Calculated properties

otherwise clean adatom-terminated Si(111)(2×2), reaction F* + H* → HF(g) (recombinative desorption) at an adatom and the nearest rest atom (Si-F and Ge-H), 1.54 nm² cell
functional: rev-vdW-DF2//r2SCAN+rVV10
remark: not checked against measurements
energy change of reaction, final state = separated products: 2.17 eV
ΔE_rxn (adsorbed products, before desorption): 1.86 eV
energy needed to release the adsorbed product into the gas phase: 0.30 eV